{"compound": "Ge-terminated Si(001)-(2×1), clean apart from the reaction site, with Ge as the top atomic layer", "system": "reaction SiHCl* → SiCl* + H* (decomposition of an adsorbed fragment; the group's H moves to a surface Ge atom that is bonded to its site) bridging neighbouring atoms of two dimers in one row (Ge and Ge), 2.36 nm² cell", "method": "r2SCAN+rVV10", "remark": "this method missed its lab check on barriers; a state with two lone dangling bonds may have a lower, spin-polarized form", "activation barrier (from the start of the path) [eV]": 0.99, "reverse barrier [eV]": 0.84}
{"compound": "amorphous SiO₂ surface with an OH density of 4.1 nm⁻²", "system": "reaction [C2F3O2]* + Ru(EtCp)2 → EtCp* + [C2F3O2]Ru(EtCp) (Ru(EtCp)2 = bis(ethylcyclopentadienyl)ruthenium) at a full inhibitor layer of CF3COOH (bound by CF3COOH + OH* → C2O2F3* + H2O; 3.4 per nm²), 1.45 nm² cell", "method": "rev-vdW-DF2//r2SCAN+rVV10", "remark": "not checked against measurements; crowded by its periodic images; from a constrained structure, not a true saddle; one patch of a glass that a learned potential made; the slab has a lower form", "activation barrier (from the adsorbed state) [eV]": 3.29}
{"compound": "hydroxylated monoclinic HfO₂(-111) with 2.3 terminal and 2.3 bridging OH/nm²", "system": "reaction O-Hf(NMe2)3* → O-HfH(NMe2)2* + MeN=CH2 (β-hydride elimination; following O-H* + Hf(NMe2)4 → O-Hf(NMe2)3* + HNMe2; the grafted Hf is bonded to two O of the surface), 1.31 nm² cell", "method": "r2SCAN+rVV10", "remark": "not checked against measurements; the saddle may be that of another motion", "activation barrier [eV]": 1.94, "reverse barrier (from the adsorbed products) [eV]": 0.23, "overall barrier (largest rise from any state to a later one, desorption included) [eV]": 2.52}
{"compound": "(2×1) Si(100) with one hydrogen atom chemisorbed on each atom of the surface dimers", "system": "etch step (*Si)2(*SiH)SiBr + HF(g) → (*Si)2SiBrF + *SiH2 (HF breaking the Si-Si dimer bond), 1.18 nm² cell", "method": "rev-vdW-DF2//r2SCAN+rVV10", "remark": "r2SCAN+rVV10 missed its lab check on barriers", "activation barrier (from the adsorbed state) [eV]": 1.62, "transition-state energy (relative to the separated reactants) [eV]": 1.30, "reverse barrier [eV]": 2.37}
{"compound": "otherwise chlorine-terminated Ge(001) 2x1 surface", "system": "reaction Si3H8(g) → Si2H5* + SiH3* (dissociative adsorption) at the two atoms of one dimer (bare Ge and bare Ge), 2.56 nm² cell", "method": "HSE06-D3(BJ)//r2SCAN+rVV10 with a ωB97M-V cluster correction", "remark": "r2SCAN+rVV10 missed its lab check on barriers; one fragment hasn't reached its own site", "activation barrier (from the adsorbed state) [eV]": 0.29, "transition-state energy (relative to the separated reactants) [eV]": -0.70, "overall barrier (largest rise from any state to a later one) [eV]": 0.29}
{"compound": "amorphous Si3N4 with 4.3 NH2 and 4.3 NH per nm²", "system": "reaction Hhfac → hfac* + H* (by O-H scission, opening one of the surface's Si-N bonds; Hhfac = hexafluoroacetylacetone (enol)), 1.16 nm² cell", "method": "HSE06-D3(BJ)//r2SCAN+rVV10", "remark": "r2SCAN+rVV10 missed its lab check on barriers; its edge-sharing tetrahedra may be unusually reactive; one patch of a glass that a learned potential made; the slab has a lower form", "activation barrier (from the adsorbed state) [eV]": 0.19, "transition-state energy (relative to the separated reactants) [eV]": -0.57, "largest barrier from a minimum on the path itself [eV]": 0.51}
{"compound": "amorphous Al₂O₃ surface with an OH density of 7.2 nm⁻²", "system": "reaction O-H* + HfCp2Cl2 → O-Hf(C5H5)Cl2* + CpH (HfCp2Cl2 = dichlorobis(cyclopentadienyl)hafnium), 1.11 nm² cell", "method": "rev-vdW-DF2//r2SCAN+rVV10", "remark": "r2SCAN+rVV10 missed its lab check on barriers; one patch of a glass that a learned potential made; the slab has a lower form", "activation barrier (from the adsorbed state) [eV]": 0.87, "transition-state energy (relative to the separated reactants) [eV]": -0.32}